Within DFT (r2SCAN), topaz-type Al2GeO4F2 is found to have an electron effective mass for density of states calculations of 0.46 m_e, a Nc at room temperature of 7.7e+18 per cm³, an E_CB2 − E_CB1 of 1.44 eV, a hole effective mass of 2.5 m_e, an effective hole mass for density of states calculations of 2.9 m_e and an effective DOS Nv (T = 300 K) of 1.2e+20 per cm³.
Within r2SCAN+U, Cu2Mn(AsO4)2 (P-1) is found to have an electron effective mass for density of states calculations of 4.6 m_e, a Nc at room temperature of 2.5e+20 per cm³, an energy distance to the next-lowest conduction band with the same spin orientation of 0.00 eV, a hole effective mass of 3.7 m_e, an effective hole mass for density of states calculations of 6.2 m_e and an effective DOS Nv (T = 300 K) of 3.9e+20 per cm³.
Na2CaHfO4 (P2/m) was studied in DFT (r2SCAN), where its electron effective mass for density of states calculations equals 1.3 m_e, its Nc at room temperature equals 3.9e+19 per cm³, its E_CB2 − E_CB1 equals 0.54 eV, its hole effective mass equals 1.6 m_e, its effective hole mass for density of states calculations equals 2.6 m_e and its effective DOS Nv (T = 300 K) equals 1.1e+20 per cm³.
Within r2SCAN+U+rVV10, falottaite (MnC2O4·3H2O) is found to have an electron effective mass for density of states calculations of 13 m_e, a Nc at room temperature of 1.2e+21 per cm³, an energy distance to the next-lowest conduction band with the same spin orientation of 0.00 eV, an effective hole mass for density of states calculations of 22 m_e, an effective DOS Nv (T = 300 K) of 2.5e+21 per cm³ and a separation of the two highest valence bands in the VBM spin channel of 0.00 eV.
Within DFT (r2SCAN), Na2SnS2F2 (C2/m) is found to have an electron effective mass for density of states calculations of 2.5 m_e, a Nc at room temperature of 9.8e+19 per cm³, an E_CB2 − E_CB1 of 3.28 eV, a hole effective mass of 0.70 m_e, an effective hole mass for density of states calculations of 2.2 m_e and an effective DOS Nv (T = 300 K) of 8.2e+19 per cm³.
Within r2SCAN+U, SrMnF4 (I4_1/a) is found to have an electron effective mass for density of states calculations of 0.55 m_e, a Nc at room temperature of 1e+19 per cm³, an energy distance to the next-lowest conduction band with the same spin orientation of 1.41 eV, a hole effective mass of 27 m_e, an effective hole mass for density of states calculations of 15 m_e and an effective DOS Nv (T = 300 K) of 1.4e+21 per cm³.
Within r2SCAN+U, NaMn2Mo2O10H3 (C2/m) is found to have an electron effective mass for density of states calculations of 11 m_e, a Nc at room temperature of 9.5e+20 per cm³, an energy distance to the next-lowest conduction band with the same spin orientation of 0.00 eV, a hole effective mass of 5.1 m_e, an effective hole mass for density of states calculations of 8.1 m_e and an effective DOS Nv (T = 300 K) of 5.7e+20 per cm³.
Within DFT (r2SCAN), Y4CoSe3 (P2/c) is found to have an electron effective mass for density of states calculations of 1.3 m_e, a Nc at room temperature of 3.7e+19 per cm³, an energy distance to the next-lowest conduction band with the same spin orientation of 0.02 eV, a hole effective mass of 1.6 m_e, an effective hole mass for density of states calculations of 2.9 m_e and an effective DOS Nv (T = 300 K) of 1.2e+20 per cm³.
Within r2SCAN+rVV10, Na2NbI6 (R-3) is found to have an electron effective mass for density of states calculations of 1.1 m_e, a Nc at room temperature of 3e+19 per cm³, an energy distance to the next-lowest conduction band with the same spin orientation of 0.08 eV, a separation between Ec↑ and Ec↓ of 0.54 eV, a hole effective mass of 2.0 m_e and an effective hole mass for density of states calculations of 1.9 m_e.
Li5CrF8 (Cmmm) was studied in r2SCAN+U, where its electron effective mass for density of states calculations equals 6.5 m_e, its Nc at room temperature equals 4.1e+20 per cm³, its energy distance to the next-lowest conduction band with the same spin orientation equals 0.02 eV, its separation between Ec↑ and Ec↓ equals 0.67 eV, its hole effective mass equals 36 m_e and its effective hole mass for density of states calculations equals 20 m_e.
Rb2Ce2USe6 (C2/m) was studied in r2SCAN+rVV10, where its electron effective mass for density of states calculations equals 12 m_e, its Nc at room temperature equals 1.1e+21 per cm³, its energy distance to the next-lowest conduction band with the same spin orientation equals 0.06 eV, its separation between Ec↑ and Ec↓ equals 0.83 eV, its effective hole mass for density of states calculations equals 14 m_e and its effective DOS Nv (T = 300 K) equals 1.3e+21 per cm³.
barium magnesium tetrafluoride (Cmc2_1) was studied in DFT (r2SCAN), where its electron effective mass for density of states calculations equals 0.54 m_e, its Nc at room temperature equals 1e+19 per cm³, its E_CB2 − E_CB1 equals 1.09 eV, its hole effective mass equals 9.9 m_e, its effective hole mass for density of states calculations equals 24 m_e and its effective DOS Nv (T = 300 K) equals 2.9e+21 per cm³.
Sr3TeS2 (Immm) was studied in r2SCAN+rVV10, where its electron effective mass for density of states calculations equals 0.84 m_e, its Nc at room temperature equals 1.9e+19 per cm³, its E_CB2 − E_CB1 equals 0.52 eV, its hole effective mass equals 0.57 m_e, its effective hole mass for density of states calculations equals 0.73 m_e and its effective DOS Nv (T = 300 K) equals 1.6e+19 per cm³.
Rb3In3SnO8 (R-3m) was studied in DFT (r2SCAN), where its electron effective mass for density of states calculations equals 0.34 m_e, its Nc at room temperature equals 5e+18 per cm³, its E_CB2 − E_CB1 equals 2.32 eV, its hole effective mass equals 3.3 m_e, its effective hole mass for density of states calculations equals 4.8 m_e and its effective DOS Nv (T = 300 K) equals 2.6e+20 per cm³.
NaPbFeO4 (Pmc2_1) was studied in r2SCAN+U, where its electron effective mass for density of states calculations equals 0.33 m_e, its Nc at room temperature equals 4.8e+18 per cm³, its energy distance to the next-lowest conduction band with the same spin orientation equals 0.81 eV, its hole effective mass equals 4.8 m_e, its effective hole mass for density of states calculations equals 10 m_e and its effective DOS Nv (T = 300 K) equals 8.2e+20 per cm³.
InAlCrF6 (C2) was studied in r2SCAN+U, where its electron effective mass for density of states calculations equals 9.3 m_e, its Nc at room temperature equals 7.1e+20 per cm³, its energy distance to the next-lowest conduction band with the same spin orientation equals 0.48 eV, its separation between Ec↑ and Ec↓ equals 0.40 eV, its hole effective mass equals 27 m_e and its effective hole mass for density of states calculations equals 13 m_e.